Simulation summary

La$_{2}$RhIrP$_{2}$O$_{2}$ (space group P$\bar{4}$m2) | r²SCAN | La 5d PDOS at E$_{F}$ (states/eV/La atom) 0.15 | La 4f PDOS at E$_{F}$ (states/eV/La atom) 0.058 | Rh 4d PDOS at E$_{F}$ (states/eV/Rh atom) 1.10 | Ir 5d PDOS at E$_{F}$ (states/eV/Ir atom) 0.97 | P 3p PDOS at E$_{F}$ (states/eV/P atom) 0.43 | O 2p PDOS at E$_{F}$ (states/eV/O atom) 0.031
Y$_{4}$RhTe$_{2}$S (space group P2/m) | r2SCAN+rVV10 | Y 4d PDOS at E$_{F}$ (states/eV/Y atom) 0.82 | Rh 4d PDOS at E$_{F}$ (states/eV/Rh atom) 0.22 | Te 5s PDOS at E$_{F}$ (states/eV/Te atom) 0.010 | Te 5p PDOS at E$_{F}$ (states/eV/Te atom) 0.11 | S 3p PDOS at E$_{F}$ (states/eV/S atom) 0.063
MnNi12Ga3 (space group P4/mmm) | r²SCAN | Mn 3d PDOS at E$_{F}$ (states/eV/Mn atom) 0.35 | Ni 3d PDOS at E$_{F}$ (states/eV/Ni atom) 0.55 | Ga 4s PDOS at E$_{F}$ (states/eV/Ga atom) 0.098 | Ga 4p PDOS at E$_{F}$ (states/eV/Ga atom) 0.16
TiCoPt$_{2}$ (space group I4/mmm) | r²SCAN | Ti 3d PDOS at E$_{F}$ (states/eV/Ti atom) 0.66 | Co 3d PDOS at E$_{F}$ (states/eV/Co atom) 0.47 | Pt 5d PDOS at E$_{F}$ (states/eV/Pt atom) 0.15
Hf$_{2}$NbSe$_{6}$ (space group C2/m) | r2SCAN+rVV10 | Hf 5d PDOS at E$_{F}$ (states/eV/Hf atom) 0.31 | Nb 4d PDOS at E$_{F}$ (states/eV/Nb atom) 1.56 | Se 4p PDOS at E$_{F}$ (states/eV/Se atom) 0.13
La6FeAu2 (space group P21/c) | r²SCAN | La 5d PDOS at E$_{F}$ (states/eV/La atom) 1.06 | La 4f PDOS at E$_{F}$ (states/eV/La atom) 0.11 | Fe 3d PDOS at E$_{F}$ (states/eV/Fe atom) 0.62 | Au 5d PDOS at E$_{F}$ (states/eV/Au atom) 0.051
Mg4Al3 (space group C2/m) | r²SCAN | Al 3p PDOS at E$_{F}$ (states/eV/Al atom) 0.46
BaCa$_{2}$Ga$_{2}$Ge$_{2}$ (space group Immm) | r²SCAN | Ba 5d PDOS at E$_{F}$ (states/eV/Ba atom) 0.47 | Ca 3d PDOS at E$_{F}$ (states/eV/Ca atom) 0.23 | Ga 4s PDOS at E$_{F}$ (states/eV/Ga atom) 0.025 | Ga 4p PDOS at E$_{F}$ (states/eV/Ga atom) 0.21 | Ge 4s PDOS at E$_{F}$ (states/eV/Ge atom) 0.001 | Ge 4p PDOS at E$_{F}$ (states/eV/Ge atom) 0.17